With r2SCAN, we obtain for Rh<sub>2</sub>Pt<sub>4</sub>Si<sub>3</sub> (I4/mmm) a volumetric mass density of 13.18 g cm⁻³, an energy relative to competing phases of -1 meV per atom, an E<sub>coh</sub> of 6.11 eV per atom and a DOS at E<sub>F</sub> of 0.23 per eV per atom.
With r2SCAN, we obtain for Ag<sub>2</sub>MgO<sub>4</sub> (I4<sub>1</sub>/amd) a volumetric mass density of 5.38 g cm⁻³, an energy relative to competing phases of 144 meV per atom and an E<sub>coh</sub> of 3.49 eV per atom.